Calculations on wurtzite ZnO with 25% Mg on the cation sublattice, the Mg atoms filling neighboring basal planes in turn (no applied stress, Zn36Mg12O48 supercell, polarization reversed uniformly by way of the layered hexagonal phase) with LDA yield a spontaneous polarization P_s (half the switched charge along c) of 84.9 μC/cm².

Calculations on wurtzite-structure Al0.67Sc0.33N with 4.17% of its cation sites occupied by B (σ = 0, Al30Sc16B2N48 SQS (one configuration), homogeneous P reversal, wurtzite → h-BN-like → inverted wurtzite) with r2SCAN yield a spontaneous polarization P_s (half the switched charge along c) of 109.5 μC/cm².

With r²SCAN+rVV10, we obtain for wurtzite-type ZnO with magnesium on 50% of the cation sites, segregated to every second (0001) plane (no applied stress, Zn24Mg24O48 supercell, polarization reversed uniformly by way of the layered hexagonal phase) a spontaneous polarization P_s (half the switched charge along c) of 79.6 μC/cm², an average anion displacement relative to the cations of 1.154 Å and an effective charge of an anion over its travel of -2.02 e.

With r2SCAN, we obtain for wurtzite-structure AlN with 25% of its cation sites occupied by Sc (Al36Sc12N48 SQS (one configuration), (0001) film strained biaxially by +1%, homogeneous +P to -P or reverse switching through the layered hexagonal structure) a spontaneous polarization P_s (half the switched charge along c) of 111.2 μC/cm².

Calculations on wurtzite AlN with Gd on 33.3% of the cation sites ((0001) film at 0% biaxial strain, one quasi-random Al32Gd16N48 cell, uniform polarization reversal through the layered hexagonal structure) with LDA yield a spontaneous polarization P_s (half the switched charge along c) of 108.8 μC/cm².

Calculations on wurtzite GaN with Sc on 25% of the cation sites, with the dopants confined to every second basal plane (stress-free, Ga36Sc12N48 cell, uniform polarization reversal through the layered hexagonal structure) with r²SCAN+rVV10 yield a spontaneous polarization P_s (half the switched charge along c) of 122.1 μC/cm², an average anion displacement relative to the cations of 1.233 Å and an effective charge of an anion over its travel of -2.97 e.

Calculations on wurtzite-structure GaN with 8.33% of its cation sites occupied by B (Ga44B4N48 SQS (one configuration), (0001) film strained biaxially by +2%, homogeneous +P to -P or reverse switching through the layered hexagonal structure) with PBEsol yield a spontaneous polarization P_s (half the switched charge along c) of 130.7 μC/cm².

With r²SCAN+rVV10, we obtain for wurtzite-structure ZnO with 66.7% of its cation sites occupied by Mg (Mg32Zn16O48 SQS (one configuration), (0001) film strained biaxially by +2%, homogeneous +P to -P or reverse switching through the layered hexagonal structure) a spontaneous polarization P_s (half the switched charge along c) of 66.3 μC/cm², an average anion displacement relative to the cations of 0.952 Å and an effective charge of an anion over its travel of -2.05 e.